Q: What does PBE give for the (110) surface of NiSi2 (Fm-3m) (3.8 Å film)?
A: The electron work function is 4.51 eV.
Measurements on NiSi2 (Fm-3m) find a work function of 5.03 eV.

Task: estimate the TPSS result for anti-CdCl2-type Cs<sub>2</sub>O (11-20) (14.4 Å thick).
Answer: E<sub>vac</sub> − E<sub>VBM</sub> 2.06 eV